Calculated properties

Compound; Case; Functional; Remark; Result
gaseous Ta(O)H2; name: dihydridooxotantalum; G0W0@ωB97X-D3(BJ)//ωB97X-D3(BJ); not checked against measurements; EB of occupied level 7 (numbered from the HOMO, degenerate levels grouped) 27.7 eV
gaseous SiCl2(PMe3); name: dichloro(trimethylphosphine)silicon; G0W0@ωB97X-D3(BJ)//ωB97X-D3(BJ); -; "EB of occupied level 7 (numbered from the HOMO, degenerate levels grouped) 12.5 eV; EB of occupied level 8 (numbered from the HOMO, degenerate levels grouped) 13.1 eV; EB of occupied level 9 (numbered from the HOMO, degenerate levels grouped) 14.6 eV; EB of occupied level 10 (numbered from the HOMO, degenerate levels grouped) 15.2 eV; EB of occupied level 11 (numbered from the HOMO, degenerate levels grouped) 15.4 eV; EB of occupied level 12 (numbered from the HOMO, degenerate levels grouped) 15.9 eV"
gaseous MoEt; name: ethylmolybdenum; G0W0@ωB97X-D3(BJ)//ωB97X-D3(BJ); not checked against measurements; "EB of occupied level 7 (numbered from the HOMO, degenerate levels grouped) 12.4 eV; EB of occupied level 8 (numbered from the HOMO, degenerate levels grouped) 14.1 eV; EB of occupied level 9 (numbered from the HOMO, degenerate levels grouped) 14.7 eV; EB of occupied level 10 (numbered from the HOMO, degenerate levels grouped) 19.4 eV; EB of occupied level 11 (numbered from the HOMO, degenerate levels grouped) 23.3 eV"
gaseous Zr(NEtMe)3; name: tris(ethylmethylamido)zirconium; G0W0@ωB97X-D3(BJ)//ωB97X-D3(BJ); not checked against measurements; "EB of occupied level 7 (numbered from the HOMO, degenerate levels grouped) 13.2 eV; EB of occupied level 8 (numbered from the HOMO, degenerate levels grouped) 14.3 eV; EB of occupied level 9 (numbered from the HOMO, degenerate levels grouped) 14.8 eV; EB of occupied level 10 (numbered from the HOMO, degenerate levels grouped) 15.3 eV; EB of occupied level 11 (numbered from the HOMO, degenerate levels grouped) 15.7 eV; EB of occupied level 12 (numbered from the HOMO, degenerate levels grouped) 15.9 eV"
gaseous NbOBr2; name: dibromooxoniobium; G0W0@ωB97X-D3(BJ)//ωB97X-D3(BJ); not checked against measurements; "EB of occupied level 7 (numbered from the HOMO, degenerate levels grouped) 13.0 eV; EB of occupied level 8 (numbered from the HOMO, degenerate levels grouped) 13.1 eV; EB of occupied level 9 (numbered from the HOMO, degenerate levels grouped) 13.5 eV; EB of occupied level 10 (numbered from the HOMO, degenerate levels grouped) 13.8 eV; EB of occupied level 11 (numbered from the HOMO, degenerate levels grouped) 24.1 eV; EB of occupied level 12 (numbered from the HOMO, degenerate levels grouped) 27.9 eV"
gaseous BMe2(dmae); name: (2-dimethylaminoethoxy)dimethylborane; G0W0@ωB97X-D3(BJ)//ωB97X-D3(BJ); -; "EB of occupied level 7 (numbered from the HOMO, degenerate levels grouped) 13.2 eV; EB of occupied level 8 (numbered from the HOMO, degenerate levels grouped) 13.4 eV; EB of occupied level 9 (numbered from the HOMO, degenerate levels grouped) 13.5 eV; EB of occupied level 10 (numbered from the HOMO, degenerate levels grouped) 13.9 eV; EB of occupied level 11 (numbered from the HOMO, degenerate levels grouped) 14.7 eV; EB of occupied level 12 (numbered from the HOMO, degenerate levels grouped) 15.0 eV"
gaseous TaFCl3; name: trichlorofluorotantalum; G0W0@ωB97X-D3(BJ)//ωB97X-D3(BJ); not checked against measurements; "EB of occupied level 7 (numbered from the HOMO, degenerate levels grouped) 13.8 eV; EB of occupied level 8 (numbered from the HOMO, degenerate levels grouped) 14.5 eV; EB of occupied level 9 (numbered from the HOMO, degenerate levels grouped) 16.0 eV; EB of occupied level 10 (numbered from the HOMO, degenerate levels grouped) 16.8 eV; EB of occupied level 11 (numbered from the HOMO, degenerate levels grouped) 25.2 eV; EB of occupied level 12 (numbered from the HOMO, degenerate levels grouped) 36.4 eV"
gaseous PH2(NCO); name: (isocyanato)phosphine; G0W0@ωB97X-D3(BJ)//ωB97X-D3(BJ); -; "EB of occupied level 7 (numbered from the HOMO, degenerate levels grouped) 16.9 eV; EB of occupied level 8 (numbered from the HOMO, degenerate levels grouped) 17.8 eV"
gaseous Mo(CO)5; name: pentacarbonylmolybdenum; G0W0@ωB97X-D3(BJ)//ωB97X-D3(BJ); not checked against measurements; "EB of occupied level 7 (numbered from the HOMO, degenerate levels grouped) 18.2 eV; EB of occupied level 8 (numbered from the HOMO, degenerate levels grouped) 18.9 eV; EB of occupied level 9 (numbered from the HOMO, degenerate levels grouped) 19.2 eV; EB of occupied level 10 (numbered from the HOMO, degenerate levels grouped) 33.9 eV; EB of occupied level 11 (numbered from the HOMO, degenerate levels grouped) 34.8 eV"
gaseous Ir(thd)(CO)2; name: dicarbonyl(2,2,6,6-tetramethyl-3,5-heptanedionato)iridium; G0W0@ωB97X-D3(BJ)//ωB97X-D3(BJ); not checked against measurements; "EB of occupied level 7 (numbered from the HOMO, degenerate levels grouped) 11.5 eV; EB of occupied level 8 (numbered from the HOMO, degenerate levels grouped) 12.0 eV; EB of occupied level 9 (numbered from the HOMO, degenerate levels grouped) 12.9 eV; EB of occupied level 10 (numbered from the HOMO, degenerate levels grouped) 13.1 eV; EB of occupied level 11 (numbered from the HOMO, degenerate levels grouped) 13.2 eV; EB of occupied level 12 (numbered from the HOMO, degenerate levels grouped) 13.3 eV"
gaseous HfCl(OMe)3; name: chlorotrimethoxohafnium; G0W0@ωB97X-D3(BJ)//ωB97X-D3(BJ); not checked against measurements; "EB of occupied level 7 (numbered from the HOMO, degenerate levels grouped) 15.5 eV; EB of occupied level 8 (numbered from the HOMO, degenerate levels grouped) 15.5 eV; EB of occupied level 9 (numbered from the HOMO, degenerate levels grouped) 15.8 eV; EB of occupied level 10 (numbered from the HOMO, degenerate levels grouped) 22.1 eV; EB of occupied level 11 (numbered from the HOMO, degenerate levels grouped) 23.6 eV; EB of occupied level 12 (numbered from the HOMO, degenerate levels grouped) 30.3 eV"
gaseous Al(vinyl)Cl; name: chloro(vinyl)aluminium; G0W0@ωB97X-D3(BJ)//ωB97X-D3(BJ); not checked against measurements; "EB of occupied level 7 (numbered from the HOMO, degenerate levels grouped) 14.5 eV; EB of occupied level 8 (numbered from the HOMO, degenerate levels grouped) 16.1 eV; EB of occupied level 9 (numbered from the HOMO, degenerate levels grouped) 19.1 eV; EB of occupied level 10 (numbered from the HOMO, degenerate levels grouped) 24.3 eV; EB of occupied level 11 (numbered from the HOMO, degenerate levels grouped) 24.7 eV"